Calculations on TaMo3Ru10Co2 [I4/mmm] with BEEF-vdW (remark: doubtful: it includes the strain energy of another functional's geometry) yield a mixing enthalpy with respect to P4/mmm Ta2Ru5Co and P4/mmm Mo2Ru5Co of -4.152 meV atom⁻¹.